First-principles data

Calculations on SiH2I(ads) → SiHI(ads) + H(ads) on Si-terminated IrSi(011) (axes b < a < c) with RPBE//rev-vdW-DF2 yield an activation energy (E_a) relative to the adsorbed reactant state of 0.22 eV. With ωB97M-V//ωB97X-D3(BJ), we obtain for dissociative electron attachment to gas-phase Si(O)HBr yielding O⁻ and SiHBr (remark: not checked against measurements) a thermochemical threshold at 0 K of 4.44 eV.